* P in C2/m, (100)-oriented surface: r2SCAN+D4 surface energy 0.11 J/m^2